Calculated properties

r2SCAN with half a core hole predicts that an O atom (neighbours In at 2.07 Å (which has 5 O), In at 2.12 Å (5 O), In at 2.16 Å (5 O)) in InGaZnO₄ in a low-density amorphous state at 4.75 g/cm³ (undefected host, quenched structure no. 8, broadening width 1 eV, energies corrected to reproduce the experimental peak in ZnO) (remark: not checked against measurements; a learned potential made the glass) has an O K-edge σ_abs at peak 1 of 3 of 0.93 Mb, a peak absorption cross section at the oxygen K edge (2nd peak out of 3) of 0.84 Mb and an O K-edge XANES peak cross-section (peak 3 of 3) of 0.96 Mb.
r2SCAN with half a core hole predicts that an O atom (neighbours Ga at 1.86 Å (which has 5 O), In at 2.09 Å (5 O), In at 2.19 Å (6 O)) in a-InGaO (In:Ga = 1:1) (undefected host, quenched structure no. 5, broadening width 1 eV, energies corrected to reproduce the experimental peak in ZnO) (remark: not checked against measurements; a learned potential made the glass) has an O K-edge σ_abs at peak 1 of 2 of 0.82 Mb and a peak absorption cross section at the oxygen K edge (2nd peak out of 2) of 1.01 Mb.
r2SCAN with a full core hole gives an O atom (neighbours Ga at 1.84 Å (which has 5 O), Ga at 1.90 Å (5 O), In at 2.12 Å (6 O)) in amorphous In-Ga oxide (In:Ga = 1:2) (defect-free, quenched sample 4, 1 eV broadening, energy scale calibrated to ZnO's measured peak) (remark: not checked against measurements; a learned potential made the glass) an O K-edge σ_abs at peak 1 of 2 of 0.95 Mb and a peak absorption cross section at the oxygen K edge (2nd peak out of 2) of 0.83 Mb.
r2SCAN with a full core hole gives an O atom (neighbours Ga at 1.79 Å (which has 4 O), Zn at 1.90 Å (4 O), Ga at 1.96 Å (5 O)) in a-GaZnO (Ga:Zn = 2:1) (undefected host, quenched structure no. 1, broadening width 1 eV, energies corrected to reproduce the experimental peak in ZnO) (remark: not checked against measurements; a learned potential made the glass) an O K-edge σ_abs at peak 1 of 4 of 1.04 Mb, a peak absorption cross section at the oxygen K edge (2nd peak out of 4) of 0.78 Mb, an O K-edge XANES peak cross-section (peak 3 of 4) of 0.85 Mb and an O K-edge NEXAFS peak height (absolute cross section, 4th of 4 peaks) of 0.62 Mb.